DFT results

Zr6NiZn2 in P-62m
functional: DFT (r2SCAN)
interband imaginary permittivity ε″ at 3 eV: 12
interband imaginary permittivity ε″ at 5 eV: 8.1

SrPd2As2 in I4/mmm
functional: DFT (r2SCAN)
interband imaginary permittivity ε″ at 0.5 eV: 47
interband imaginary permittivity ε″ at 0.75 eV: 30
interband imaginary permittivity ε″ at 1 eV: 29
interband imaginary permittivity ε″ at 1.25 eV: 20
interband imaginary permittivity ε″ at 1.5 eV: 17
interband imaginary permittivity ε″ at 2 eV: 10

Pd3Cu5 in No. 65
functional: DFT (r2SCAN)
interband imaginary permittivity ε″ at 0.5 eV: 16
interband imaginary permittivity ε″ at 0.75 eV: 16
interband imaginary permittivity ε″ at 1 eV: 23
interband imaginary permittivity ε″ at 1.25 eV: 22
interband imaginary permittivity ε″ at 1.5 eV: 21
interband imaginary permittivity ε″ at 2 eV: 17

Y2CuAl2 in No. 12
functional: DFT (r2SCAN)
interband imaginary permittivity ε″ at 0.5 eV: 64
interband imaginary permittivity ε″ at 0.75 eV: 48
interband imaginary permittivity ε″ at 1 eV: 37
interband imaginary permittivity ε″ at 1.25 eV: 28
interband imaginary permittivity ε″ at 1.5 eV: 22
interband imaginary permittivity ε″ at 2 eV: 13

Zr3InN in No. 47
functional: DFT (r2SCAN)
interband imaginary permittivity ε″ at 0.5 eV: 37
interband imaginary permittivity ε″ at 0.75 eV: 36
interband imaginary permittivity ε″ at 1 eV: 29
interband imaginary permittivity ε″ at 1.25 eV: 28
interband imaginary permittivity ε″ at 1.5 eV: 23
interband imaginary permittivity ε″ at 2 eV: 20

Sr2Ag6Zn3 in No. 167
functional: DFT (r2SCAN)
interband imaginary permittivity ε″ at 3 eV: 4.0
interband imaginary permittivity ε″ at 5 eV: 3.9

Ti6P2O in No. 12
functional: DFT (r2SCAN)
interband imaginary permittivity ε″ at 3 eV: 13
interband imaginary permittivity ε″ at 5 eV: 8.6

BaPd4Ge in No. 12
functional: DFT (r2SCAN)
interband imaginary permittivity ε″ at 3 eV: 11
interband imaginary permittivity ε″ at 5 eV: 4.8

Pt3Ag2Au in No. 164
functional: DFT (r2SCAN)
interband imaginary permittivity ε″ at 3 eV: 10
interband imaginary permittivity ε″ at 5 eV: 5.2

CaZn in No. 62
functional: DFT (r2SCAN)
interband imaginary permittivity ε″ at 0.5 eV: 74
interband imaginary permittivity ε″ at 0.75 eV: 42
interband imaginary permittivity ε″ at 1 eV: 29
interband imaginary permittivity ε″ at 1.25 eV: 19
interband imaginary permittivity ε″ at 1.5 eV: 13
interband imaginary permittivity ε″ at 2 eV: 7.4

V3Sn in No. 63
functional: DFT (r2SCAN)
interband imaginary permittivity ε″ at 3 eV: 19
interband imaginary permittivity ε″ at 5 eV: 8.5

ScPtBi in No. 216
functional: DFT (r2SCAN)
interband imaginary permittivity ε″ at 0.5 eV: 10
interband imaginary permittivity ε″ at 0.75 eV: 10
interband imaginary permittivity ε″ at 1 eV: 10
interband imaginary permittivity ε″ at 1.25 eV: 10
interband imaginary permittivity ε″ at 1.5 eV: 10
interband imaginary permittivity ε″ at 2 eV: 20